crystal & symmetry & system & functional & remark & result \\
\hline
Ca$_{2}$Mg$_{2}$AgAu$_{3}$Zn$_{2}$ & C2 & - & MACE-MPA-0 (machine-learned potential) & - & volume per atom 21.6 Å³/atom \\
AlInO$_{2}$ & I4mm & - & PBEsol+D3(BJ)-ATM & - & highest Gamma-point phonon wavenumber of the calculated cell 705.6 1/cm; energy of mixing ΔE$_{mix}$ (reference states: InO and AlO, both in space group I4/mmm) -42.76 meV/atom \\
BaPdZn$_{2}$Si & I4mm & - & r2SCAN & - & lowest optical phonon frequency at Γ (imaginary shown as negative) 78.70 1/cm \\
Cd$_{6}$ZnSe$_{7}$ & R3m & - & PET-OMat-S (machine-learned potential) & - & volume per atom 29.0 Å³/atom \\
RbLi2YCl6 & R-3 & at 2 GPa & r2SCAN+D3(BJ)-ATM & - & calculated lowest direct bandgap 5.962 eV \\
CuHgAl4 & P4/mmm & - & r2SCAN+SOC & doubtful: the cell and its end members may not have kept one structure & energy of mixing ΔE$_{mix}$ (reference states: HgAl$_{2}$ and CuAl$_{2}$, both in space group Fm-3m) -13.20 meV/atom \\
Zr$_{2}$CoNi & P2$_{1}$/m & under 12 GPa & LDA & - & calculated bandgap 0.00 eV \\
Ag$_{2}$NiSi & P6$_{3}$/mmc & - & LDA & - & electronic DOS in a window of about ±0.2 eV centered on the Fermi energy 0.461 states/eV per atom \\